2H delafossite CuGaO2, neutral Ga vacancy defect, 32-atom supercell by PBE → calculated width of the largest electronic gap close to EF 1.150 eV, calculated E_gap (HOMO-LUMO) 0.000 eV; vs experiment: undoped CuGaO2 (phase not stated): optical gap = 3.6 eV (direct absorption edge, at F and L points)
monoclinic BiSb5Te9 (Cm) by r2SCAN+D3(BJ) → calculated electronic band gap 0.35 eV